When the (11-20) surface of ZrCrAlC (P-6m2) (4.6 Å film) is calculated with PBEsol, the total magnetic moment per atom is 0.00 μ_B/atom.

When Ni4Au3 (I4/mmm) is calculated with vdW-DF2, the total magnetic moment per atom is 0.27 μ_B/atom.

We ran r2SCAN+SOC on a (10$\bar{1}$0)-oriented slab of FeB$_{2}$ (with a thickness of about 10 Å) and found that its total magnetic moment per atom is 0.19 μ_B/atom.

We ran PBEsol on GaCuDy$_{2}$ (P4/mmm, No. 123) (remark: not the ground state) and found that its total magnetic moment per atom is 2.36 μ_B/atom.

When RuMnCrSb (F$\bar{4}$3m, No. 216) is calculated with PBEsol (remark: doubtful), the total magnetic moment per atom is 0.50 μ_B/atom.

We ran MGGAC on MnCo2Pt5 (Fmm2) and found that its total magnetic moment per atom is 1.24 μ_B/atom.

When a (110) slab of Ni$_{4}$PdFe (C2/m, No. 12) (12.8 Å slab) is calculated with LDA, the total magnetic moment per atom is 0.95 μ_B/atom.

When an Y6MnSn2(10-10) slab (P-62m, No. 189) (film 14.0 angstroms in thickness) is calculated with PBEsol, the total magnetic moment per atom is 0.00 μ_B/atom.

When a (100) slab of FeNb$_{2}$ (I4/mmm, No. 139) (4.7 Å slab) is calculated with HSE06, the total magnetic moment per atom is 0.73 μ_B/atom.

When a (110) slab of AlCoIrV (F$\bar{4}$3m, No. 216) (8.3 Å slab) is calculated with LDA, the total magnetic moment per atom is 0.04 μ_B/atom.

When a two-dimensional crystal of VSe$_{2}$ (R3m, No. 160) (1-layer slab) is calculated with rVV10, the total magnetic moment per atom is 0.33 μ_B/atom.

When ZnCo$_{3}$ (R$\bar{3}$m, No. 166) is calculated with r²SCAN, the total magnetic moment per atom is 1.33 μ_B/atom.

When a (001)-oriented slab of Ni$_{2}$Co (~10 Å thick, outermost Ni replaced by Ru) is calculated with HSE03, the total magnetic moment per atom is 1.38 μ_B/atom.

When a (010)-oriented slab of Al$_{5}$Fe$_{6}$Mn (slab thickness ca. 12 Å, Miller indices {110} referred to the underlying cubic lattice) is calculated with LDA, the total magnetic moment per atom is 0.51 μ_B/atom.

We ran HISS on a two-dimensional crystal of V$_{2}$PtSe$_{6}$ (C2/m, No. 12) (2L) and found that its total magnetic moment per atom is 0.28 μ_B/atom.

We ran HSE06 on the (110) surface of Fe2PtPdNi2 (P4/mmm) (5.6 Å film) and found that its total magnetic moment per atom is 1.52 μ_B/atom.